First-principles data

Cr2S3 in R-3c was studied in r²SCAN, where its crystallographic density Dx equals 3.89 g/cc and its cohesive energy equals 4.20 eV/atom. Experiment gives Cr2S3 (phase not stated) a cohesive energy of 4.05 eV per atom (heats of formation). Experiment gives Cr2S3 (rhombohedral, R-3) a density of 3.922 g/cm³ (x-ray).

YHfSnN3 in C2/m was studied in r²SCAN+rVV10, where its crystallographic density Dx equals 8.16 g/cc, its ΔE vs. competing phases equals 56 meV/atom, its cohesive energy equals 6.21 eV/atom and its D(EF) equals 0.04 per eV per atom.

Al2ZrS5 in P3m1 was studied in r²SCAN+rVV10, where its crystallographic density Dx equals 3.04 g/cc, its ΔE vs. competing phases equals 26 meV/atom and its cohesive energy equals 5.04 eV/atom.

Y4Sc6Zr4Rh9B22 in P6/mmm was studied in r²SCAN, where its crystallographic density Dx equals 6.54 g/cc, its ΔE vs. competing phases equals 31 meV/atom, its cohesive energy equals 6.41 eV/atom and its D(EF) equals 0.26 per eV per atom.